Q: What does RPBE on r2SCAN+rVV10 geometries give for one K atom on free-standing monolayer 1H-MoSe2 with two Se vacancies, one in each face and as close as they can be (remark: the same calculation in r2SCAN+rVV10 missed its lab check; the highest hop lies on one face, not in the crossing)?
A: The energy at the penetration transition state, referenced to the free atom is 3.41 eV and the energy difference between the penetration transition state and an adatom on the pristine sheet, positive if the transition state is higher is 4.28 eV.

Task: estimate the RPBE on r2SCAN+rVV10 geometries result for single Cs atom on freestanding pristine monolayer HfS2 in the 1T phase (remark: the same calculation in r2SCAN+rVV10 missed its lab check; may not be converged).
Answer: energy at the penetration transition state, referenced to the free atom 5.33 eV

Task: estimate the HSE06+rVV10 on r2SCAN+rVV10 geometries result for one Co atom on free-standing monolayer h-BN with a 21.8° tilt boundary of pentagons and heptagons, with N-N bonds (remark: the same calculation in r2SCAN+rVV10 missed its lab check; the highest hop lies on one face, not in the crossing).
Answer: energy at the penetration transition state, referenced to the free atom 1.14 eV and energy difference between the penetration transition state and an adatom on the pristine sheet, positive if the transition state is higher 1.40 eV

Q: What does HSE06+rVV10 on r2SCAN+rVV10 geometries give for one Ir atom on free-standing monolayer 1H-WS2 with two neighbouring S vacancies in the upper face (remark: the same calculation in r2SCAN+rVV10 missed its lab check; the highest hop lies on one face, not in the crossing)?
A: The energy at the penetration transition state, referenced to the free atom is -1.56 eV and the energy difference between the penetration transition state and an adatom on the pristine sheet, positive if the transition state is higher is 1.13 eV.

Task: estimate the rev-vdW-DF2 on r2SCAN+rVV10 geometries result for 1T-PtSe2 monolayer, free-standing, with one top-side Se point vacancy and one Ti atom (remark: the same calculation in r2SCAN+rVV10 missed its lab check).
Answer: energy at the penetration transition state, referenced to the free atom -3.60 eV

Q: What does RPBE on r2SCAN+rVV10 geometries give for one niobium atom on an unsupported, defect-free monolayer of 1H-MoS2 (remark: the same calculation in r2SCAN+rVV10 missed its lab check)?
A: The energy at the penetration transition state, referenced to the free atom is 0.21 eV.

Task: estimate the r2SCAN+rVV10 result for Bi/1H-MoSe2 monolayer with one upper-face Se monovacancy (one Bi atom, no substrate) (remark: this method missed its lab check; the saddle is unconfirmed).
Answer: energy at the penetration transition state, referenced to the free atom 3.84 eV, saddle-point energy for Bi permeation through the sheet, relative to bulk Bi 6.39 eV and energy difference between the penetration transition state and an adatom on the pristine sheet, positive if the transition state is higher 4.17 eV

Q: What does HSE06+rVV10 on r2SCAN+rVV10 geometries give for one Ti atom on free-standing monolayer 1H-MoS2 with O in place of one S of the upper face (remark: the same calculation in r2SCAN+rVV10 missed its lab check)?
A: The energy at the penetration transition state, referenced to the free atom is -1.05 eV and the energy difference between the penetration transition state and an adatom on the pristine sheet, positive if the transition state is higher is 1.17 eV.

Task: estimate the r2SCAN+rVV10 result for single Li atom on freestanding pristine monolayer HfSe2 in the 1T phase (remark: this method missed its lab check; may not be converged).
Answer: energy at the penetration transition state, referenced to the free atom 0.72 eV and saddle-point energy for Li permeation through the sheet, relative to bulk Li 2.34 eV

Task: estimate the rev-vdW-DF2 on r2SCAN+rVV10 geometries result for one V atom on free-standing 1H-MoS2 single layer with one column of S (upper and lower) substituted by O (remark: the same calculation in r2SCAN+rVV10 missed its lab check).
Answer: energy at the penetration transition state, referenced to the free atom -0.55 eV and energy difference between the penetration transition state and an adatom on the pristine sheet, positive if the transition state is higher 2.11 eV

Q: What does RPBE on rev-vdW-DF2 geometries give for In/1H-TaS2 monolayer with one upper-face S monovacancy (one In atom, no substrate) (remark: the same calculation in r2SCAN+rVV10 missed its lab check)?
A: The energy at the penetration transition state, referenced to the free atom is 2.41 eV and the energy difference between the penetration transition state and an adatom on the pristine sheet, positive if the transition state is higher is 4.99 eV.

Task: estimate the r2SCAN+rVV10 result for individual Au atom on free-standing graphene with a pore-6 defect (six atoms of one ring removed) and 6 O substitutionals on the rim sites (remark: this method missed its lab check; the saddle is unconfirmed).
Answer: energy at the penetration transition state, referenced to the free atom -0.13 eV, saddle-point energy for Au permeation through the sheet, relative to bulk Au 3.68 eV and energy difference between the penetration transition state and an adatom on the pristine sheet, positive if the transition state is higher 0.37 eV

Task: estimate the HSE06+rVV10 on r2SCAN+rVV10 geometries result for single Li atom on freestanding 1H-phase MoS2 monolayer with two S vacancies on opposite faces at nearest sites (remark: the same calculation in r2SCAN+rVV10 missed its lab check; the path crosses beside the opening).
Answer: energy at the penetration transition state, referenced to the free atom 1.80 eV and energy difference between the penetration transition state and an adatom on the pristine sheet, positive if the transition state is higher 3.72 eV

Task: estimate the RPBE on r2SCAN+rVV10 geometries result for an isolated K atom on suspended single-layer h-BN containing a hexavacancy (one hexagonal ring removed) (remark: the same calculation in r2SCAN+rVV10 missed its lab check; the saddle is unconfirmed).
Answer: energy at the penetration transition state, referenced to the free atom -2.64 eV and energy difference between the penetration transition state and an adatom on the pristine sheet, positive if the transition state is higher -2.72 eV

Task: estimate the RPBE on r2SCAN+rVV10 geometries result for one Cr atom on free-standing monolayer 1T-PtSe2 with two Se vacancies, one in each face and as close as they can be (remark: the same calculation in r2SCAN+rVV10 missed its lab check; may not be converged).
Answer: energy at the penetration transition state, referenced to the free atom -2.52 eV and energy difference between the penetration transition state and an adatom on the pristine sheet, positive if the transition state is higher -1.40 eV

Task: estimate the rev-vdW-DF2 on r2SCAN+rVV10 geometries result for lone Mo atom on a substrate-free pristine InSe single layer (remark: the same calculation in r2SCAN+rVV10 missed its lab check; the top is a crossing of two electronic states; the highest hop lies on one face, not in the crossing).
Answer: energy at the penetration transition state, referenced to the free atom -1.18 eV